- monoclinic gallia, oxygen divacancy, charge +1, spin 1/2, on the O site with 3 Ga at a mean 1.91 Å and the O site with 3 Ga at a mean 1.87 Å, about C1 symmetry, nucleus: Ga with 2 O at 1.90 to 1.92 Å and 1 Ga at 2.56 Å, with the most spin: PBEsol on HSE06 geometries (remark: this charge is never the stable one; the isotropic part lacks core polarization) ⁶⁹Ga isotropic hyperfine coupling 375 MHz, b(⁶⁹Ga) (axial hf term, A∥ = a + 2b) 58.9 MHz
- GaN (gallium(III) nitride), complex formed by Ga-site Mn and Ga-site Cd, charge +1, spin 1, about Cs symmetry, nucleus: Ga with 4 N at 1.88 to 2.05 Å, 3.26 Å from the atom with the most spin, mean of 2 alike: hybrid DFT (HSE06) (remark: the isotropic part lacks core polarization) ⁶⁹Ga isotropic hyperfine coupling 24.9 MHz, b(⁶⁹Ga) (axial hf term, A∥ = a + 2b) 1.57 MHz
- GaAs (gallium(III) arsenide), complex formed by As-site Si and Ga on the As site, charge +1, spin 1, about Cs symmetry, nucleus: Ga with 3 As at 2.43 to 2.46 Å and 1 Ga at 2.58 Å, 2.58 Å from the atom with the most spin: hybrid DFT (HSE06) (remark: the ground state is unsure; the isotropic part lacks core polarization) ⁶⁹Ga isotropic hyperfine coupling 43.0 MHz, b(⁶⁹Ga) (axial hf term, A∥ = a + 2b) 23.8 MHz